| formula | system | theory | remark | Bader charge of Ru (at the easiest hop's saddle) [e] | Bader volume of Ru (at the easiest hop's saddle) [Å³] | magnetic moment of Ru (at the easiest hop's saddle) [μB] | distance from Ru to its nearest atom (at the easiest hop's saddle) [Å] |
|---|---|---|---|---|---|---|---|
| interstitial Ru in amorphous TiB$_{2}$ | relaxation started from the biggest holes in the network, averaged over sites | DFT (r2SCAN) | a learned potential made the glass | -0.34 | 16.3 | 0.0 | 2.05 |